Calculated properties

HISS run on hydrogen interstitial (H_i) in low-density amorphous InGaZnO₄, density 5.24 g/cc, 168-atom supercell, sample 7 (remark: a learned potential made the glass; not checked against measurements) finished: transition level below conduction band (+1/-1, between each charge's most stable site, counting only the hydride at -1) = -0.42 eV, transition level below conduction band (+1/-1, between each charge's most stable site) = 0.11 eV